AsP (P6_3mc) by r2SCAN+D4 → shear modulus 20 GPa, Young's modulus 49 GPa
copper(I) borate (Cu3BO3) (R-3c) by r²SCAN → electronic permittivity by r2SCAN 5.56
Sn2Bi intermetallic (R-3m) by r²SCAN (remark: with spin-orbit coupling) → energy above competing phases 55 meV/atom
NbMo4N3 (niobium molybdenum nitride) (C2/m) by LDA → shear modulus 159 GPa, Young's modulus 410 GPa
TbGaF4 (terbium gallium fluoride) (Cm) by r²SCAN → volume 16.8 Å³/atom
YCuO2 (yttrium copper oxide) (P2/c) by r2SCAN+U → lattice thermal conductivity along a at 300 K by the Boltzmann equation in r2SCAN+U 11.48 W/(m K), lattice thermal conductivity along b at 300 K by the Boltzmann equation in r2SCAN+U 6.78 W/(m K), lattice thermal conductivity along c at 300 K by the Boltzmann equation in r2SCAN+U 11.54 W/(m K), lattice thermal conductivity in its best direction at 300 K by the Boltzmann equation in r2SCAN+U 13.94 W/(m K), free path beyond which half of the heat is carried at 300 K by the Boltzmann equation in r2SCAN+U 24.8 nm, mean lattice thermal conductivity with one isotope of each element at 300 K by the Boltzmann equation in r2SCAN+U 10.09 W/(m K)
ScGaO3 (scandium gallium oxide) (R3c) by r²SCAN → electronic permittivity 4.27, lowest optical vibration at Γ 175 cm⁻¹, highest vibration at Γ, with the longitudinal shift 719 cm⁻¹, mean frequency of the polar vibrations 314 cm⁻¹
Ba4ZrTi2SnO12 (R-3m) by HSE06 → density 6.47 g/cm³
CuMg3O4 (copper magnesium oxide) (I4_1/acd) by r2SCAN+U+rVV10 (remark: the magnetic order is undecided) → largest atomic moment 0.65 μB, magnetisation 0.00 T, lead of parallel spins over the best other order 0.0 meV per magnetic atom
Mg2CdZn2Se5 (magnesium cadmium zinc selenide) (Imm2) by HSE06 → theoretical least direct gap 2.46 eV, theoretical band gap with spin-orbit coupling 2.39 eV
CsLu4Ga3Hf2O15 (P3) by r2SCANh, of the electrons alone, at long wavelengths → refractive index 1.798, birefringence 0.186
ScZr3Be2B6 (scandium zirconium beryllium boride) (P6/mmm) by r²SCAN → density 5.08 g/cm³, energy above competing phases 40 meV/atom, cohesive energy 6.29 eV/atom, states at Fermi level 0.27 per eV per atom